compound  symmetry  case  method  result
sodium indium sulfide Na<sub>3</sub>InS<sub>3</sub>  C2/c, no. 15  -  r2SCAN+rVV10  shear elastic modulus 12 GPa; elastic modulus 31 GPa
zinc-blende InP  F-43m, no. 216  boron interstitial defect  r2SCAN+rVV10  ΔV<sub>rel</sub>(B_i) 20.2 Å³; change in the cell's net magnetic moment due to a single boron interstitial 0.93 μB
BiPtTe  P213  (100) surface  RPBE  RPBE adsorption energy of H -0.16 eV; *OOH adsorption energy ΔE from RPBE 4.07 eV; RPBE adsorption energy difference ΔE_H − ΔE_OOH -4.23 eV
Ga<sub>31</sub>SbO<sub>48</sub>  P1, no. 1  (01-1) slab  r²SCAN  E<sub>surf</sub> 1.13 J/m^2